Calculated properties

Task: estimate the PET-OMat-S (machine-learned potential) result for the (11-20) surface of PtSeTe (P3m1) (7.8 Å film).
Answer: surface energy per unit area 0.80 J/m^2

Q: What does r²SCAN give for the (010) surface of TiMoGe2 (P-6m2) (4.5 Å film) (remark: doubtful: it includes the strain energy of another functional's geometry)?
A: The surface energy per unit area is 1.65 J/m^2.

As measured, Si3N4 (phase not stated) has a mean surface energy of 1.8 J/m² (clean powder surface).
Task: estimate the PET-OMat-S (machine-learned potential) result for the beta-Si3N4(0001) surface (5.8-Å-thick slab).
Answer: surface energy per unit area 2.61 J/m^2

Task: estimate the PBE result for the tetragonal ZrSiTe(100) surface (P4/nmm) (14.9-Å-thick slab) (remark: doubtful: it includes the strain energy of another functional's geometry).
Answer: surface energy per unit area 1.33 J/m^2

Task: estimate the PBEsol result for the theta-TaN(11-20) surface (4.4-Å-thick slab).
Answer: surface energy per unit area 3.52 J/m^2

Q: What does LDA give for the monoclinic ZnBe3STeSe2(010) surface (Cm) (15.2-Å-thick slab) (remark: doubtful: it includes the strain energy of another functional's geometry)?
A: The surface energy per unit area is 1.01 J/m^2.

Q: What does PBE give for the rutile GeO2(110) surface (9.5-Å-thick slab)?
A: The surface energy per unit area is 0.88 J/m^2.

Q: What does PBEsol give for the tetragonal Ti2CO2(100) surface (I-4m2) (9.8-Å-thick slab)?
A: The surface energy per unit area is 1.04 J/m^2.

In experiments on SiO2 (quartz, P3121), the mean surface energy is 0.78 J/m² (powder).
Q: What does MACE-MPA-0 (machine-learned potential) give for the alpha-quartz SiO2(0001) surface (5.5-Å-thick slab)?
A: The surface energy per unit area is 2.20 J/m^2.

Experiment gives TiO2 (rutile, P42/mnm) a mean surface energy of 2.2 J/m² (surface enthalpy).
Task: estimate the PW91 result for the (001) surface of rutile TiO2 (P42/mnm) (5.9 Å film) (remark: doubtful: it includes the strain energy of another functional's geometry).
Answer: surface energy per unit area 0.90 J/m^2

Q: What does PBE give for the tetragonal cesium palladium iodide Cs2PdI6(100) surface (I4/mmm) (4.6-Å-thick slab)?
A: The surface energy per unit area is 0.10 J/m^2.

Task: estimate the PET-OMat-S (machine-learned potential) result for the (111) surface of L12 PdCu3 (Pm-3m) (4.3 Å film).
Answer: surface energy per unit area 1.43 J/m^2

Q: What does SevenNet-l3i5 (machine-learned potential) give for the (101) surface of CuO (P42/mmc) (10.2 Å film)?
A: The surface energy per unit area is 0.60 J/m^2.

When ZrO2 (tetragonal, P42/nmc) is measured, the mean surface energy is 0.9 J/m² (nanostructure, surface enthalpy, nanocrystalline samples, area from XRD crystallite size, oxide melt solution calorimetry).
Q: What does vdW-DF give for the t-ZrO2(100) surface (3.6-Å-thick slab)?
A: The surface energy per unit area is 0.96 J/m^2.

Q: What does PET-OMAD-S (machine-learned potential) give for the hexagonal intermetallic MoOs(11-20) surface (P-6m2) (8.3-Å-thick slab)?
A: The surface energy per unit area is 3.12 J/m^2.

Q: What does PBEsol give for the (100) surface of HfTi2 (C2/m) (4.8 Å film)?
A: The surface energy per unit area is 1.78 J/m^2.

Task: estimate the PBEsol+D3(BJ) result for the monoclinic intermetallic AgCu4Al5(010) surface (Cm) (6.1-Å-thick slab) (remark: doubtful: it includes the strain energy of another functional's geometry).
Answer: surface energy per unit area 1.97 J/m^2

Q: What does PET-OMat-S (machine-learned potential) give for the wurtzite AlSb(10-10) surface (15.2-Å-thick slab)?
A: The surface energy per unit area is 0.48 J/m^2.

Q: What does PBE give for the trigonal intermetallic IrCuAl3(11-20) surface (P3m1) (6.3-Å-thick slab)?
A: The surface energy per unit area is 1.47 J/m^2.

Task: estimate the PBE+D2 result for the (11-20) surface of NbMoN2 (P-6m2) (8.8 Å film) (remark: doubtful: it includes the strain energy of another functional's geometry).
Answer: surface energy per unit area 2.35 J/m^2

Task: estimate the PET-OMat-S (machine-learned potential) result for the (0001) surface of ilmenite-type ZnSnO3 (R-3) (4.8 Å film).
Answer: surface energy per unit area 0.35 J/m^2

Task: estimate the PBE result for the rhombohedral intermetallic Y2PtPdBi2(11-20) surface (R3m) (7.0-Å-thick slab) (remark: doubtful: it includes the strain energy of another functional's geometry).
Answer: surface energy per unit area 1.06 J/m^2

Task: estimate the MACE-MPA-0 (machine-learned potential) result for the (11-20) surface of InAl2P3 (P3m1) (6.0 Å film).
Answer: surface energy per unit area 0.70 J/m^2

Task: estimate the PBE result for the monoclinic CoGe(100) surface (5.7-Å-thick slab) (remark: doubtful: it includes the strain energy of another functional's geometry).
Answer: surface energy per unit area 1.67 J/m^2

In the lab, the (111) surface of SrF2 (Fm-3m) shows a surface energy of 0.356 J/m² (single crystal, (111) face, cleavage).
Task: estimate the WC result for the (111) surface of cubic SrF2 (Fm-3m) (10.2 Å film).
Answer: surface energy per unit area 0.48 J/m^2

Task: estimate the PBEsol result for the rhombohedral Ge3C(11-20) surface (R3m) (7.2-Å-thick slab).
Answer: surface energy per unit area 0.73 J/m^2

As measured, ZnSe (F-43m) has a surface energy of 0.6 J/m² ((110) face, fracture energy, fracture experiments).
Q: What does CHGNet 0.3.0 (machine-learned potential) give for the wurtzite ZnSe(10-10) surface (7.0-Å-thick slab)?
A: The surface energy per unit area is 0.27 J/m^2.

Q: What does PBE give for the monoclinic Ni2GeSi(001) surface (P2_1/m) (5.7-Å-thick slab) (remark: doubtful: it includes the strain energy of another functional's geometry)?
A: The surface energy per unit area is 1.47 J/m^2.

Task: estimate the PBEsol result for the trigonal intermetallic CoPtNi(11-20) surface (P3m1) (6.6-Å-thick slab).
Answer: surface energy per unit area 2.37 J/m^2

Task: estimate the PBEsol result for the monoclinic hafnium zirconium oxide HfZrO4(010) surface (P2_1/m) (5.4-Å-thick slab).
Answer: surface energy per unit area 1.79 J/m^2

Q: What does PBE give for the trigonal cadmium mercury selenide CdHgSe2(11-20) surface (P3m1) (6.5-Å-thick slab) (remark: doubtful: it includes the strain energy of another functional's geometry)?
A: The surface energy per unit area is 0.17 J/m^2.

Task: estimate the MACE-MPA-0 (machine-learned potential) result for the orthorhombic titanium niobium germanide TiNbGe4(110) surface (F222) (6.5-Å-thick slab).
Answer: surface energy per unit area 1.46 J/m^2